C$_{8}$H$_{17}$ClF$_{2}$N$_{3}$O$_{2}$P [P$\bar{1}$] by r2SCAN+rVV10 -> n(F 2p) per atom summed over filled states 5.1, DOS-weighted average of E − E$_{VBM}$ over occupied F 2p states -6.03 eV
Sc$_{6}$Zn$_{2}$In [Immm] by r²SCAN -> mean atoms-in-molecules (AIM) basin volume for Sc 16.3 Å^3, mean atoms-in-molecules (AIM) basin volume for Zn 29.0 Å^3, mean atoms-in-molecules (AIM) basin volume for In 42.6 Å^3
Pt$_{3}$Si [P4/mbm] by r²SCAN -> interband part of Im ε(ω) at a photon energy of 3 eV 17, interband part of Im ε(ω) at a photon energy of 5 eV 8.4
YCoSiN [P4/nmm] by r²SCAN -> heat of formation -1.18 eV atom⁻¹